DFT results

Compound & Space group & Case & Theory & Remark & Result \\
\hline
Si$_2$W & No. 139 & Os dissolved, element-rich limits at μ$_i$ = μ$_i$(pure element) or where a vacancy formation energy reaches zero, other compounds neglected & PBEsol on r2SCAN geometries & the same calculation in r2SCAN missed its lab check; may not be converged with the cell's size; this route is in doubt & equilibrium activation energy of diffusion by W vacancies, from its most stable site (W-rich) 9.71 eV; equilibrium activation energy of diffusion by W vacancies, from its most stable site (Si-rich) 8.37 eV \\
CW & No. 187 & Be dissolved, element-rich limits at μ$_i$ = μ$_i$(pure element) or where a vacancy formation energy reaches zero, other compounds neglected & optB86b-vdW on r2SCAN geometries & the same calculation in r2SCAN missed its lab check; may not be converged with the cell's size; this route is in doubt & equilibrium activation energy of diffusion by W vacancies, from its most stable site (W-rich) 12.77 eV; equilibrium activation energy of diffusion by W vacancies, from its most stable site (C-rich) 11.79 eV \\